| formula | symmetry | functional | absorption threshold for vertical transitions at α = 1 μm⁻¹ [eV] | calculated energy difference ΔE (absorption onset minus band gap) [eV] | absorption threshold for vertical transitions at α = 10 μm⁻¹ [eV] | direct contribution to the absorption coefficient at 589 nm [per μm] | ideal PCE at 0.5 μm absorber thickness (direct transitions only) [%] |
|---|---|---|---|---|---|---|---|
| BiNiIO6 | P-31c | r2SCAN shifted to the HSE06 gap | 3.24 | 0.25 | 3.51 | 0.00 | 2.4 |
| CsNa₂LiCl₄ | Cmcm | r2SCAN+rVV10 shifted to the HSE06 gap | 6.62 | 0.09 | 7.34 | 0.00 | 0.0 |
| CsNa₂AgCl₄ | Cmcm | r2SCAN+rVV10 shifted to the HSE06 gap | 4.80 | 0.06 | 5.77 | 0.00 | 0.0 |
| G-type La₂Si₂O₇ | - | r2SCAN shifted to the HSE06 gap | 7.04 | 0.10 | 7.19 | 0.00 | 0.0 |
| RbLi₂AcBr₆ | R3̄ | r2SCAN+rVV10 shifted to the HSE06 gap | 5.81 | 0.02 | 6.21 | 0.00 | 0.0 |
| K₃Lu(PO₄)₂ | P3̄ | r2SCAN shifted to the HSE06 gap | 7.88 | 1.00 | 8.11 | 0.00 | 0.0 |
| Na₂ZnS₂ | P2₁/c | r2SCAN shifted to the HSE06 gap | 3.52 | 0.05 | 4.33 | 0.00 | 1.2 |
| Na3Y3PtO8 | R-3m | r2SCAN shifted to the HSE06 gap | 4.13 | 0.57 | 5.21 | 0.00 | 0.0 |
| La₃CmO₄Cl₄ | Pmm2 | r2SCAN shifted to the HSE06 gap | 5.94 | 0.34 | 6.60 | 0.00 | 0.0 |
| Ba₄MgGe₂N₆ | Fddd | r2SCAN shifted to the HSE06 gap | 3.03 | 0.20 | 3.50 | 0.00 | 4.2 |
| Sr₄Sb₂O₉ | P2₁/c | r2SCAN shifted to the HSE06 gap | 4.26 | 0.49 | 4.76 | 0.00 | 0.0 |
| NbP₂NCl₁₂ | C2/c | r2SCAN+rVV10 shifted to the HSE06 gap | 3.69 | 0.11 | 3.97 | 0.00 | 0.6 |
| KGaP4O12 | C2/m | r2SCAN shifted to the HSE06 gap | 7.58 | 0.78 | 8.75 | 0.00 | 0.0 |
| C7H8MnO7 | P3221 | r2SCAN+rVV10 shifted to the HSE06 gap | 3.80 | 0.00 | 3.87 | 0.00 | 0.3 |
| C₈H₁₄N₂O₇S₂ | P2/c | r2SCAN+rVV10 shifted to the HSE06 gap | 4.92 | 0.00 | 4.93 | 0.00 | 0.0 |
| Fr₂NaRh₃F₁₂ | R3̄m | r2SCAN shifted to the HSE06 gap | 3.36 | 0.03 | 4.03 | 0.00 | 1.9 |
| Fr₃ICl₂ | P3̄m1 | r2SCAN shifted to the HSE06 gap + SOC | 4.46 | 0.22 | 5.64 | 0.00 | 0.0 |
| Ba₃Bi₂(PO₄)₄ | C2/c | r2SCAN shifted to the HSE06 gap + SOC | 4.76 | 0.01 | 5.13 | 0.00 | 0.0 |
| CuMgSi₂O₆ | C2/c | r2SCAN shifted to the HSE06 gap | 3.89 | 0.05 | 4.55 | 0.00 | 0.1 |
| NaBi(SO₄)₂ | P2₁/m | r2SCAN shifted to the HSE06 gap + SOC | 4.89 | 0.10 | 4.95 | 0.00 | 0.0 |
| Ba₂Mn(BO₃)₂ | R3̄m | r2SCAN+U shifted to the HSE06 gap | 5.82 | 0.77 | 6.77 | 0.00 | 0.0 |
| Rb₃Ca₂Br₇ | I4/mmm | r2SCAN+rVV10 shifted to the HSE06 gap | 5.59 | 0.26 | 6.34 | 0.00 | 0.0 |
| InUCl₄ | C2/c | r2SCAN+U shifted to the HSE06 gap | 2.88 | 0.06 | 3.05 | 0.00 | 5.8 |
| C₁₀H₁₀Cl₂N₂O₄ | P2₁/c | r2SCAN+rVV10 shifted to the HSE06 gap | 4.34 | 0.16 | 4.36 | 0.00 | 0.0 |